Calculated properties

According to r²SCAN, an O atom (bonded to 3 In; 2.96 Å from the defect) at an O vacancy (charge 0; the missing O was bonded to 4 In; nearest metals In at 1.9 Å, In at 2.1 Å, In at 2.3 Å, In at 3.0 Å and Ga at 3.2 Å) in amorphous indium gallium oxide with an atomic In:Ga ratio of 3:1 (remark: not checked against measurements; a learned potential made the glass; it may ionize in a larger cell; with the core hole its sign may differ) has an O 1s binding energy shift without final-state effects, relative to the O average in the defect-free film of -0.34 eV and an initial-state chemical shift of the O 1s XPS binding energy from the same atom's defect-free value of -0.05 eV. At the HSE06 (relaxed in HSE06) level, one added water molecule (whole or as two hydroxyls) in amorphous In-Zn oxide (In:Zn = 1:2) (at a site beside a void where it rests at charge 0 as two hydroxyls, with O bonded to In at 2.12 Å, In at 2.20 Å, and O bonded to Zn at 1.99 Å, In at 2.25 Å, In at 2.33 Å) (remark: a learned potential made the glass; not checked against measurements, and a related check on crystals missed; one site in one model) shows an energy of two hydroxyls relative to the intact molecule of -0.17 eV. At the r2SCAN+rVV10 level, initially bare MgO(100), after adsorbing 0.7 HCl per nm² (1.41 nm² cell) shows a mean net atomic charge (Bader) before modification, surface Mg that gains 1 added Cl neighbors of 1.74 e, a mean Bader charge of surface Mg bonded to 1 added Cl, after modification of 1.75 e, a mean Mg–O back-bond length before modification, for back bonds that stay intact, surface Mg bonded to 1 of the added Cl of 2.094 Å and an average backbond length to O after the modification for surface Mg bound to 1 of the added Cl (intact backbonds only) of 2.171 Å. At the B2GP-PLYP-D3(BJ)//ωB97X-D3(BJ) level, the F-loss channel forming W(CF3)F4⁻ in DEA to gaseous W(CF3)F5 (remark: not checked against measurements) shows a reaction threshold energy from thermochemistry at 0 K of 1.47 eV. According to PBEsol at r2SCAN's lattice, an O–Cl defect pair (O_i–Cl_C) in 4H-CSi (4H polytype, charge +3, C1 symmetry, local vibrational mode: the only one, an asymmetric C-O-Si stretch) (remark: the structure may be metastable in r2SCAN) has a harmonic wavenumber of 1178 cm^-1. At the optB88-vdW//rev-vdW-DF2 level, dissociation of adsorbed CH3CH(CH2)CH3 into CH3C(CH2)CH3* and H* on Al-terminated RuAl(100) (remark: not checked against measurements) shows a reaction energy at infinite separation of the adsorbed species of 0.37 eV. At the DD-PBE0 on HSE06 geometries level, a Ru-on-Hf substitution in monoclinic HfO2 (P2_1/c) (charge +1, spin 3/2, about C1 symmetry, nucleus: Hf with 7 O at 2.03 to 2.22 Å, 3.18 Å from the atom with the most spin) shows an atomic spin population (Voronoi partitioning) of 0.002 electrons. According to RPBE-D3//r2SCAN+rVV10, AlMe3 adsorbed on α-cristobalite SiO2(101) with 4.9 NH2 per nm² (non-dissociative adsorption, θ = 0.61 nm⁻²) (remark: not checked against measurements; counts from the monomer, though the vapour can be largely dimers; the surface is metastable, as it has a lower form) has a ΔE_ads (negative means binding) of -1.38 eV.